Task: estimate the r²SCAN+rVV10 result for tricarbonyl(trimethylenemethane)ruthenium adsorbed on a full inhibitor layer of 2,2,6,6-tetramethyl-3,5-heptanedione (enol) (bound by Hthd + OH* → C11H19O2* + H2O; 1.4 per nm²), less one molecule per cell, on amorphous SiO2 surface bearing 4.1 OH groups per nm² (1.45 nm² cell) (remark: one patch of a glass that a learned potential made; the slab has a lower form).
Answer: closest approach of the molecule's H to any surface Si atom 2.97 Å, height of the precursor Ru atom above the topmost heavy atom of the undisturbed layer -1.5 Å and net molecular charge in the adsorbed state (Bader partitioning) 0.00 e